We ran DFT-PBE on Pb4SSeTe2 [Pmm2] (+0.8% biaxial strain in the (010) plane) and found that its harmonic mean of the directional hole effective masses is 0.130 m_e, its energy difference ΔE with respect to the unstrained lattice is 1.286 meV per atom and its average in-plane stress (tensile positive) is 0.785 GPa.
When Mo2S2SeTe [P3m1] (-1% biaxial strain in the (0001) plane) is calculated with rev-vdW-DF2, the strain perpendicular to the (0001) plane is 0.448 %.
We ran PET-OMat-S (machine-learned potential) on Al$_3$As$_2$P [P3m1] and found that its frequency of the lowest Γ-point optical mode (negative values denote imaginary frequencies) is 65.62 cm-1.
When AlMg [Imma] is calculated with EAM (force field), the average volume per atom is 19.2 Å^3/atom.